Q: What does DFT-HSE06 give for a sodium–carbon defect pair (Na_i–C_O) in low quartz (SiO2) (charge 0, spin 1/2, about C1 symmetry, nucleus: O with 2 Si at 1.60 Å, 2.79 Å from the atom with the most spin)?
A: The isotropic ¹⁷O hyperfine coupling a is -4.50 MHz, the axial ¹⁷O hyperfine coupling b (A∥ = a + 2b) is -3.20 MHz, the quadrupole coupling eQVzz/h of ¹⁷O is -5.77 MHz, the field-gradient asymmetry η is 0.23, the net spin on the atom (in its Voronoi cell) is 0.018 electrons and the net s spin on the atom (in its PAW sphere) is 0.001 electrons.

Task: estimate the RPBE//rev-vdW-DF2 result for dissociation of adsorbed H2 into 2 adsorbed H atoms on Ir(211) at a F precoverage of 14.6 nm⁻² (1.09 nm² cell) (remark: the layer has a lower arrangement that the search missed; the layer rearranges into a higher form than its reference, and a lower one may exist; getting through the layer probably has a higher barrier; the clean surface's value is doubtful; it binds differently on the clean surface).
Answer: energy of the transition state less that on the clean surface, both relative to the gas 0.40 eV

Q: What does DFT-r2SCAN give for a Ga atom (bonded to 4 O; 3.45 Å from the defect) at an O vacancy holding one H (charge -1; as H on metal; the missing O was bonded to 2 In and 2 Ga; nearest metals Ga at 2.3 Å, In at 2.3 Å, Ga at 2.5 Å, In at 2.7 Å and Ga at 2.8 Å) in amorphous In-Ga mixed oxide with a molar In-to-Ga ratio of 1:1 (remark: not checked against measurements; a learned potential made the glass; it may ionize in a larger cell; metals trap two of the electrons, and in HSE06 such forms are almost never as stable as charge +1; without the cell's charged background, about 0.2 eV higher per unit of positive charge; with the core hole its sign may differ)?
A: The initial-state Ga 1s binding-energy shift (relative to its element's mean in the defect-free film) is 0.25 eV and the initial-state Ga 1s binding-energy shift (relative to the same atom without the defect) is -0.06 eV.

Task: estimate the DFT-r2SCAN result for monoclinic ZrO2, space group P21/c (clamped to the polar phase's (011) plane at -3% biaxial strain, in its own lowest orientation) (remark: not checked against measurements).
Answer: energy relative to the polar Pca21 film -100.9 meV per formula unit